Formula, Symmetry, System, Functional, Remark, Work function [eV]
Au₈Pd₃, C2/m, "(100)-oriented surface, 8.6 Å film", DFT (PBEsol), -, 5.30
Al₄NiRh₂, R3̄m, "(0001)-oriented surface, 20.0 Å film", DFT (PBEsol), -, 4.35
IrMo, -, "thin film exposing the (110) face, about 10 Å thick ({100} on the underlying cubic axes), with Cu for the outermost Ir", vdW-DF-cx, -, 4.31
PtRuScSn, I4̄m2, "(100)-oriented surface, 6.4 Å film", DFT (r2SCAN), -, 4.06
OPdSc₃, I4/mcm, "(100)-oriented surface, 6.0 Å film", DFT (PBEsol), -, 2.78
BiHfMg, -, "thin film exposing the (100) face, about 11 Å thick ({110} on the underlying tetragonal axes), with Cd for the outermost Mg", DFT (PBEsol), -, 4.10
Ir2NiO6, P42/mnm, "(100) surface, 6.6 Å film", DFT (LDA), doubtful, 6.44
S₂Se₆Sn₃Ta, P2/m, "2D sheet, 2 layers", r2SCAN+D3(BJ), doubtful, 5.45
AgRh₂Sr₆, P3̄1m, "(101̄0)-oriented surface, 12.7 Å film", DFT (r2SCAN), -, 2.35
Ge₂Hf₃, P4/mbm, "(101)-oriented surface, 6.5 Å film", DFT (r2SCAN), -, 3.78
AlMo₄Nb₅, P4/mmm, "(110)-oriented surface, 9.1 Å film", HSE03, -, 4.63
Rh₃W₂Zn, P4/mmm, "(110)-oriented surface, 5.9 Å film", r2SCAN+SOC, -, 4.72
Ir₂NiRu₃, P3m1, "(112̄0)-oriented surface, 4.0 Å film", hybrid DFT (HSE06), -, 4.41
NbRu5, Cmmm, "(100) surface, 7.6 Å film", r2SCAN+rVV10, -, 4.64
marcasite-type N₂Ru, -, "(100)-oriented surface, 6.1 Å film", DFT (r2SCAN), -, 4.72
AgAl, P4/mmm, "(100) surface, 7.1 Å film", hybrid DFT (HSE06), -, 3.86
B₂CaRh₂, Fddd, "(010)-oriented surface, 4.6 Å film", DFT (PBEsol), -, 4.28
PtTe, P4₂/mmc, "(101)-oriented surface, 3.4 Å film", hybrid DFT (HSE06), -, 5.73
Sc5GeS4, -, "(110) film, about 12 Å thick ({210} on the underlying cubic axes), with In for the outermost Sc", DFT (PBEsol), -, 4.37
Fe₂MnNi₂Pd, -, "thin film exposing the (110) face, about 7 Å thick (on the ordered crystal's own axes), with Pt for the outermost Mn", hybrid DFT (HSE06), -, 4.42
B₂Ir₃, Fdd2, "(010)-oriented surface, 12.0 Å film", DFT (PBEsol), -, 5.25
AlLa₂Pt, R3m, "(112̄0)-oriented surface, 11.3 Å film", r2SCAN+rVV10, -, 3.32
SSeTa, -, "neutral vacant selenium site in a sheet, 36-atom cell", optB88-vdW, doubtful, 5.69
Au₂Yb, I4/mmm, "(110)-oriented surface, 5.2 Å film", SG4, -, 3.30
Ba₂MgSn₆, P3̄m1, "(112̄0)-oriented surface, 13.9 Å film", vdW-DF, -, 3.58
AlLa₅Zn₄, P4/mmm, "(101)-oriented surface, 10.9 Å film", DFT (PBEsol), -, 3.21
W3Mo2, Fmmm, "(010) surface, 6.7 Å film", DFT (PBEsol), -, 4.90
Bi₃Pd₄, I4/mmm, "(101)-oriented surface, 10.4 Å film", HSE03, -, 4.28
As₂Ta, -, "thin film exposing the (101) face, about 10 Å thick, with Ge for the outermost As", DFT (r2SCAN), -, 4.71
CaGaPt, P6̄m2, "(112̄0)-oriented surface, 4.3 Å film", MS-PBEl, -, 3.07
CoCu₂Ni, R3̄m, "(112̄0)-oriented surface, 3.7 Å film", HISS, "doubtful: the cells may be in different spin or electronic states, so their differences needn't come from the stated change", 4.16
Se₂Te₂TiZr, -, "bromine at the tellurium position (site 4 of 4) in a sheet, 1 in 12", DFT (PBEsol), -, 4.94